Simulation summary

Compound	Symmetry	System	Functional	Remark	CBM effective mass [m₀]
ScAlSi2O7	C2	-	DFT (PBE)	-	2.13
GaAlB2N4	P3m1	-	optB88-vdW	doubtful	0.50
YInO3	Pm	-	DFT (PBEsol)	-	0.31
AlIn5P3As3	Cm	-	r2SCAN meta-GGA	-	0.06
MgZnAl4S8	F-43m	-	DFT (PBEsol)	-	0.40
GaAl2SbAs2	F222	-	r2SCAN meta-GGA	-	0.09
gamma-GaSe	R3m	two-dimensional (2D) nanosheet, 1 layer	DFT-LDA	-	0.14
CsKMg2F6	Fm-3m	-	DFT (PBEsol)	-	0.47
Mg2InGa3O8	R-3m	-	DFT (PBEsol)	-	0.27
K2H4O2BrCl5	P1	-	DFT (PBEsol)	doubtful	2.59
ScCu2AlO4	C2/m	-	DFT-LDA	-	0.68
Hf2SnGeO8	Immm	-	DFT (PBE)	-	0.35
SnPt2S2Se4	C2	two-dimensional (2D) nanosheet, 2 layers	DFT (PBEsol)	doubtful	1.36
Sn3S2Se4	C2/m	two-dimensional (2D) nanosheet, 2 layers	r²SCAN+D3(BJ)	doubtful	0.34
HfZrTiS6	R3	sheet, 1 layer	r²SCAN+D3(BJ)	-	0.58
Mg2Zn5CdO8	P1	-	DFT (PBEsol)	-	0.19
PtSnMoSe6	R3	two-dimensional (2D) nanosheet, 2 layers	rev-vdW-DF2	doubtful: the cells may differ in a second way, such as a distortion that only some of them made, so their differences needn't come from the stated change	0.86
HfZrO4	I41/a	-	DFT (PBE)	-	0.86
Sc4InN5	Immm	-	DFT-LDA	-	0.30
Ge2SSe	Pm	two-dimensional (2D) nanosheet, 1 layer	DFT-LDA	-	0.22
InTeI	P21/c	-	PBE+D3(BJ)	-	0.26
W2MoS3Se3	Cm	-	PBE+D3(BJ)	doubtful	0.55
WMoSSe3	Pmn21	sheet, 1 layer	PBE+D3(BJ)	doubtful	0.51
CsRbCd2F6	Fm-3m	-	PBE+SOC	-	0.42